## Ir diffusion along the (10-12)[1-210] symmetric tilt grain boundary in hcp Ru
DFT-PBEsol results
remark: the same calculation in r2SCAN missed its lab check
E_m of the substitutional Ir–Ru vacancy pair along [1-210]: 2.39 eV
E_m of the substitutional Ir–Ru vacancy pair along [10-1-1]: 2.87 eV